First-principles data

Calculations on zinc blende Al0.75Sc0.25N with Mg on 4.17% of the cation sites and Zr on 4.17% of the cation sites (stress-free, one quasi-random Al32Sc12Zr2Mg2N48 cell) with r²SCAN+rVV10 yield an effective coordination number (ECN) of Zr of 4.0, a mean bond distance of Zr to its bonded neighbours of 2.064 Å, an effective coordination number (ECN) of N of 3.8 and a mean bond distance of N to its bonded neighbours of 1.947 Å. With r²SCAN+rVV10, we obtain for orthorhombic ZrO2 (space group Pbca, antipolar) (clamped to the polar phase's (011) plane at -2% biaxial strain, in its own lowest orientation) an effective coordination number (ECN) of Zr of 6.8, a mean bond distance of Zr to its bonded neighbours of 2.136 Å, an effective coordination number (ECN) of O of 3.4 and a mean bond distance of O to its bonded neighbours of 2.134 Å. With r²SCAN+rVV10, we obtain for perovskite-type BaZrO3 with 2 Al on the Zr sublattice and 1 vacancy on the O sublattice per 8 formula units (lowest arrangement found, stress-free, space group Amm2) (remark: not checked against measurements; its symmetry isn't settled) an ECN of Zr of 5.9, a maximum displacement d_max of Zr from its ideal site of 0.01 Å, an average Al–ligand bond length of 1.908 Å, a min. Al bond length of 1.802 Å, an ECN of Al of 4.8 and a maximum displacement d_max of Al from its ideal site of 0.29 Å.